## thallium cobalt trichloride (Pm3̄m, No. 221)
r2SCAN+U+rVV10 results
maximum local magnetic moment: 2.63 μ_B
magnetic polarization J: 0.00 T
FM stabilisation energy against the most favourable competing order: -90 meV per magnetic atom

## K5V10O4F17 (P1)
r2SCAN+U results
maximum local magnetic moment: 2.25 μ_B
magnetic polarization J: 0.00 T